Computed values

Calculations on rhombohedral Zn2SSe (R3m) with PET-OMat-S+D3(BJ) (machine-learned potential) yield an energy per atom referenced to the P3m1 structure of -2.97 meV atom⁻¹.

Calculations on 2H-SiGe with PET-OMat-S (machine-learned potential) yield an energy per atom referenced to the P3m1 structure of 7.77 meV atom⁻¹.

With WC, we obtain for 4H-silicon carbide (started as P63mc) an energy per atom referenced to the P3m1 structure of -0.31 meV atom⁻¹.

With r2SCAN, we obtain for hexagonal SiSn (P63mc) an energy per atom referenced to the P3m1 structure of -14.76 meV atom⁻¹.

Calculations on 2H-copper aluminum oxide (P63/mmc) with MACE-MPA-0 (machine-learned potential) yield an energy per atom referenced to the P3m1 structure of -416.0 meV atom⁻¹.

With LDA (VWN), we obtain for wurtzite germanium carbide (started as wurtzite) (remark: doubtful: it includes the strain energy of another functional's geometry) an energy per atom referenced to the P3m1 structure of 2.60 meV atom⁻¹.

With LDA, we obtain for cubic ReRu (Pm-3m) (remark: doubtful: it includes the strain energy of another functional's geometry) an energy per atom referenced to the P3m1 structure of 656.4 meV atom⁻¹.

With PET-MAD-S 1.6 (machine-learned potential), we obtain for InGaSe2 (I4cm) (remark: doubtful: it includes the strain energy of another functional's geometry) an energy per atom referenced to the P3m1 structure of 55.44 meV atom⁻¹.